First-principles data

CdHgSTe (P3m1), under uniaxial strain of +2.4% in the [0001] direction by AM05 -> energy relative to the unstrained structure 3.241 meV atom⁻¹, σ (uniaxial, tension positive) 1.558 GPa
In2GaAlAs4 (P3m1) by DFT-PBE -> unit-cell parameter a 4.202 Å, c lattice constant 13.88 Å, ρ_calc 4.898 g/cc, average nearest-neighbor distance 2.550 Å
InGaAlP3 (P3m1) by DFT (LDA) -> electron effective mass 0.19 m0
KInS2 (R-3m), +1.5% biaxial strain in the (0001) plane, other dimensions held by TASK -> calculated E_gap 3.31 eV
CoMo (Pm-3m) by DFT-PBE (remark: doubtful) -> average Fermi velocity 3.404 10⁵ m/s
Ti5Nb5Ge6 (Amm2) by DFT-PBE -> mean density of states in a window of roughly ±0.4 eV centred on EF 0.719 states/eV per atom
FePdCo2 (I4/mmm), +1.2% (001) biaxial strain by CHGNet 0.3.0 (machine-learned potential) -> energy relative to the unstrained structure 0.253 meV atom⁻¹, average in-plane stress (tensile positive) 0.233 GPa
HfNi2Si2 (I4/mmm), +1.6% biaxial strain in the (001) plane by DFT-PBE -> mean density of states in a window of roughly ±0.2 eV centred on EF 0.495 states/eV per atom, energy relative to the unstrained structure 4.379 meV atom⁻¹, average in-plane stress (tensile positive) 3.326 GPa